{"compound": "amorphous InGaZnO4 (a-InGaZnO4)", "system": "Zn atom (neighbours O at 1.98, 1.99 and 2.00 Å; H at 1.60 Å; nearest metal Zn at 2.75 Å; 1.6 Å from the defect) at an O vacancy holding one H (charge -1; as H on metal; the missing O was bonded to 1 Ga and 3 Zn; nearest metals Zn at 1.8 Å, Zn at 1.9 Å, Zn at 2.0 Å, Ga at 3.0 Å and In at 3.3 Å)", "method": "DFT-r2SCAN", "remark": "such values missed their lab check; a learned potential made the glass; it may ionize in a larger cell; metals trap two of the electrons, and in HSE06 such forms are almost never as stable as charge +1", "⁶⁷Zn C_Q [MHz]": -18.8, "EFG tensor asymmetry": 0.39}